DFT results

[r²SCAN+rVV10] hydroxylated monoclinic HfO2(-111), with 2.3 terminal OH and 2.3 bridging OH per nm², band of the symmetric Hf-O stretch of OH bonded to two Hf (mixed with the symmetric Hf-O stretch of O bonded to two Hf; 3 modes per cell) at the reacting site before the step (O)2HfCl2* + H2O → (O)2HfCl(OH)* + HCl (earlier: HfCl4 binds at O-H and loses Cl as HCl, then the grafted group loses Cl as HCl to another O-H), 1.3 nm² cell (remark: not checked against measurements; less sure, as it couples to atoms that were held): IR intensity per cell with the field normal to the surface = 33 km/mol
[GGA-PBEsol] pristine Si(001)(2×1), band of the antisymmetric Si-Cl stretch of Cl bonded to Si (2 modes per cell) at the reacting site after the step SiHCl3(g) → SiCl3* + H* (at the two atoms of one dimer (bare Ge and bare Ge)), lateral cell size 2.4 nm² (remark: not checked against measurements; the product may have lower forms; rough, from few k-points): in-plane infrared intensity I_x + I_y per cell = 280 km/mol
[GGA-PBEsol] low-cristobalite SiO2(101) (single-silanol coverage: 4.9 nm⁻²), band of the Si-O stretch of OH bonded to Si (the lower in wavenumber of 2 such; one mode per cell) at the reacting site before the step O-Mo(NMe2)3* → O-MoH(NMe2)2* + MeN=CH2 (earlier: Mo(NMe2)4 binds at O-H and loses NMe2 as HNMe2), lateral cell size 1.6 nm² (remark: not checked against measurements; rough, from few k-points): in-plane infrared intensity I_x + I_y per cell = 170 km/mol
[GGA-PBEsol] amorphous InGaZnO4 with 6.9 OH per nm², band of the symmetric C-H stretch of CH3 bonded to C (2 modes per cell) at the reacting site before the step O-H* + O-SiH2(NEt2)* → (O)2SiH2* + HNEt2 (earlier: SiH2(NEt2)2 binds at O-H and loses NEt2 as HNEt2), 1.2 nm² cell (remark: not checked against measurements; one small patch, and a learned potential made the glass; rough, from few k-points): in-plane infrared intensity I_x + I_y per cell = 20 km/mol
[GGA-PBEsol] β-Si3N4(0001) functionalized with NH2 at 6.0/nm² and NH at 6.0/nm², band of the antisymmetric Si-N stretch of NH bonded to two Si (3 modes per cell) at the reacting site before the step N-H* + HfI4 → N-HfI3* + HI, lateral cell size 1.5 nm² (remark: not checked against measurements; less sure, as it couples to atoms that were held; rough, from few k-points): in-plane infrared intensity I_x + I_y per cell = 1200 km/mol
[rev-vdW-DF2] pristine Mo(110) slab, band of the C-O stretch of O bonded to C and two Mo (the 2nd highest in wavenumber of 3 such; one mode per cell) at the reacting site after the step Ru(dmbd)(CO)3 → Ru(dmbd)(CO)2* + CO* (dmbd = 2,3-dimethylbutadiene), lateral cell size 1.1 nm² (remark: not checked against measurements; the product may have lower forms): IR intensity per cell with the field normal to the surface = 3.9 km/mol
[r²SCAN+rVV10] adsorbate-free GaAs(110), band of the Mo-Cl stretch of Cl bonded to Mo (one mode per cell) at the reacting site after the step MoO2Cl2 → MoO2Cl* + Cl*, lateral cell size 1.4 nm² (remark: not checked against measurements; the product may have lower forms): IR intensity per cell with the field normal to the surface = 44 km/mol
[GGA-PBEsol] ZnS(110) (B3 structure) with a partially dissociated H2S layer (1:1 with surface Zn, one-third present as SH + H), band of the Mo-Cl stretch of Cl bonded to Mo (mixed with the skeletal bend at Mo bonded to Cl, two O and S; one mode per cell) at the reacting site after the step S-H* + MoO2Cl2 → S-MoO2Cl* + HCl, lateral cell size 1.2 nm² (remark: not checked against measurements; the product may have lower forms): IR intensity per cell with the field normal to the surface = 1.7 km/mol
[r²SCAN+rVV10] pristine Al(111) slab, band of the antisymmetric deformation of CH3 bonded to Si (6 modes per cell) at the reacting site after the step SiMe3(NMe2) → SiMe3* + NMe2*, lateral cell size 1.1 nm² (remark: not checked against measurements; the product may have lower forms): IR intensity per cell with the field normal to the surface = 1.4 km/mol
[GGA-PBEsol] AlN(10-10) with OH and H coadsorbed one per site on all first-layer Al and N atoms respectively, band of the Hf-Cl stretch of Cl bonded to Hf (2 modes per cell) at the reacting site after the step O-H* + HfCl4 → O-HfCl3* + HCl, lateral cell size 0.9 nm² (remark: not checked against measurements; the product may have lower forms; less sure, as it couples to atoms that were held): IR intensity per cell with the field normal to the surface = 30 km/mol
[r²SCAN+rVV10] bare Ir(111), band of the symmetric Ir-N stretch of NH2 bonded to two Ir (2 modes per cell) at the reacting site after the step N2H4 → NH2* + NH2* (N2H4 dissociates at its N-N bond), 1.0 nm² cell (remark: not checked against measurements; the product may have lower forms): IR intensity per cell with the field normal to the surface = 0.1 km/mol
[GGA-PBEsol] bare Ru(0001), band of the rock of CH3 bonded to three Ru (6 modes per cell) at the reacting site after the step AlMe2* → AlMe* + Me* (earlier: AlMe3 monomer dissociates at its bond to Me), 1.0 nm² cell (remark: not checked against measurements; one Me had left the Al atom beforehand, which the equation doesn't show; the product may have lower forms): IR intensity per cell with the field normal to the surface = 0.1 km/mol
[rev-vdW-DF2] (2×1)-reconstructed Ge(100) surface with each dimer capped by one OH and one H and all OH on the same side of the row, band of the torsion of OH bonded to Ge (2 modes per cell), lateral cell size 1.3 nm² (remark: not checked against measurements): IR intensity per cell with the field normal to the surface = 14 km/mol
[rev-vdW-DF2] Si0.5Ge0.5(100)-(2×1), with one H on each dimer atom, band of the symmetric Hf-N stretch of N bonded to two C and Hf (mixed with the rock of CH3 bonded to N; symmetric N-C stretch of CH3 bonded to N; one mode per cell) at the reacting site after the step Si-H* + Hf(NMe2)4 → Si-Hf(NMe2)3* + HNMe2, 1.2 nm² cell (remark: not checked against measurements; one random arrangement of the alloy; the product may have lower forms): IR intensity per cell with the field normal to the surface = 2.6 km/mol
[GGA-PBEsol] (2×1)-O on W(110), 0.5 ML, threefold hollow adsorption, band of the W-O stretch of O bonded to Hf and three W (the 3rd highest in wavenumber of 3 such; one mode per cell) at the reacting site after the step HfCl4 → HfCl3* + Cl*, lateral cell size 1.1 nm² (remark: not checked against measurements; the product may have lower forms): IR intensity per cell with the field normal to the surface = 0.1 km/mol
[rev-vdW-DF2] hydroxylated α-Al2O3(0001), with 15.3 bridging OH per nm², band of the antisymmetric Hf-O stretch of OH bonded to Hf (the lower in wavenumber of 2 such; one mode per cell) at the reacting site before the step O-H* + O-Hf(OH)3* → (O)2Hf(OH)2* + H2O (earlier: HfCl4 binds at O-H and loses Cl as HCl, then H2O replaces the grafted group's Cl with OH, releasing HCl (three times)), 1.4 nm² cell (remark: not checked against measurements; less sure, as it couples to atoms that were held): IR intensity per cell with the field normal to the surface = 7.7 km/mol
[GGA-PBEsol] 4H-SiC(0001), with one OH on each top Si atom, band of the Si-O stretch of OH bonded to Si (mixed with the rock of CH3 bonded to Si; 2 modes per cell) at the reacting site after the step O-H* + SiMe3(NMe2) → O-SiMe3* + HNMe2, 1.0 nm² cell (remark: not checked against measurements; an idealized termination; the product may have lower forms; rough, from few k-points): in-plane infrared intensity I_x + I_y per cell = 190 km/mol
[r²SCAN+rVV10] GaN(10-10) with NH2 and H coadsorbed one per site on all first-layer Ga and N atoms respectively, band of the symmetric N-H stretch of weakly hydrogen-bonded NH2 bonded to Ga and Hf (one mode per cell) at the reacting site after the step N-H* + HfCl4 → N-HfCl3* + HCl, lateral cell size 1.0 nm² (remark: not checked against measurements; the product may have lower forms): IR intensity per cell with the field normal to the surface = 1.3 km/mol